DFT results

[transition-state theory on optB88-vdW//r2SCAN+rVV10 (no better than guessing on published processes)] bare (100) face of TiN vs. amorphous SiO2 with 4.1 OH per nm², initial uptake of WF6 after the inhibitor acetylacetone (enol) (100 Pa; a layer with a one-molecule gap in each cell wherever it stays), P_prec = 10 Pa (remark: r2SCAN+rVV10 missed its lab check on sticking probabilities; first steps on ideal surfaces, not a film's selectivity; one patch of a glass that a learned potential made; the slab has a lower form; this approach missed its lab check on selectivity; uptake on TiN(100) is rough): log10 of the uptake rate on TiN(100) over that on SiO2 (250 °C) = 6.3, log10 of the uptake rate on TiN(100) over that on SiO2 (400 °C) = 6.0, log10 of the uptake rate on TiN(100) over that on SiO2 (550 °C) = 5.7